Computed values

HSE06 ΔSCF on r2SCAN+rVV10 geometries predicts that a C atom (bonded to O and W; one of 5 alike) of intact adsorbed W(CO)6 on clean monoclinic HfO2(-111) surface (at a coverage of 0.76/nm²) (remark: its lab check passed, but had no case like this) has a core-level C 1s binding energy (from the vacuum level of the adsorbate-free surface, calibrated to one measured line) of 292.66 eV.
PBEsol ΔSCF on r2SCAN+rVV10 geometries predicts that a C atom (bonded to 2 H, C and Al; C-C 1.54 Å, C-Al 1.97 Å) of intact adsorbed AlEt2Cl on silanol-terminated SiO2 (α-cristobalite, (101) face) with 4.9 single ≡Si–OH sites per nm² (at a coverage of 0.61/nm²) (remark: its lab check passed, but had no case like this) has a core-level C 1s binding energy (from the vacuum level of the adsorbate-free surface, calibrated to one measured line) of 289.07 eV.
HSE06 ΔSCF on r2SCAN+rVV10 geometries predicts that a C atom (in C6H16HfN2; bonded to 2 H, N and C; one of 2 alike) of the adsorbed product of the step O-H* + O-Hf(NEtMe)3* → (O)2Hf(NEtMe)2* + HNEtMe (earlier: Hf(NEtMe)4 binds at O-H and loses NEtMe as HNEtMe) on surface-hydroxylated m-ZrO2(001) (7.5 OH_br/nm²) (at a coverage of 0.93/nm²) (remark: its lab check passed, but had no case like this; the product may have lower forms) has a core-level C 1s binding energy (from the vacuum level of the adsorbate-free surface, calibrated to one measured line) of 290.41 eV.
r2SCAN ΔSCF on r2SCAN+rVV10 geometries gives a C atom (in C12H31MoN4, which has no bond to the surface; bonded to 3 H and N; C-N 1.45 Å) of reacted Mo(NtBu)2(NMe2)2 (turned into C12H31MoN4 (with H from the slab, with no bond to the surface)) on Ru(0001) with one fcc-bound H atom per top-layer Ru atom (at a coverage of 0.63/nm²) (remark: its lab check passed, but had no case like this; other products may be lower; a charge-transfer final state, so the main line may lie higher) a core-level C 1s binding energy (from the Fermi level, calibrated to one measured line) of 285.92 eV.
PBEsol ΔSCF on r2SCAN+rVV10 geometries gives a C atom (in CH3; bonded to 3 H, and to Si of the surface) of the adsorbed product of the step AlMe2(OiPr) → AlMe(OiPr)* + Me* on clean β-Si3N4(0001) slab (at a coverage of 0.67/nm²) (remark: its lab check passed, but had no case like this; the surface is metastable, as it has a lower form; the product may have lower forms) a core-level C 1s binding energy (from the vacuum level of the adsorbate-free surface, calibrated to one measured line) of 289.07 eV.
r2SCAN ΔSCF on r2SCAN+rVV10 geometries gives a C atom (bonded to 3 H and N; one of 4 alike) of intact adsorbed Zr(NEtMe)4 on a-Al2O3 functionalized with OH at 7.2 groups/nm² (at a coverage of 0.45/nm²) (remark: its lab check passed, but had no case like this; one small patch, and a learned potential made the glass; the surface is metastable, as it has a lower form; at best metastable, as a reacted form is lower; a bond of the surface opens) a core-level C 1s binding energy (from the vacuum level of the adsorbate-free surface, calibrated to one measured line) of 290.50 eV.
r2SCAN ΔSCF on r2SCAN+rVV10 geometries predicts that a C atom (bonded to 3 H and C; 3.5 Å above the adsorbate-free surface's top heavy atom; one of 2 alike) of intact adsorbed dicobalt hexacarbonyl tert-butylacetylene on pristine Cu(111) (at a coverage of 0.67/nm²) (remark: its lab check passed, but had no case like this; partly dissociated, with a bond stretched by over 18%) has a core-level C 1s binding energy (from the Fermi level, calibrated to one measured line) of 283.99 eV.